Calculated properties

Calculations on La2Rh4Si4ON [P4/mmm, #123] (1:1 superlattice) with SevenNet-l3i5 (machine-learned potential) yield a formation energy from the elements of -1.18 eV atom⁻¹.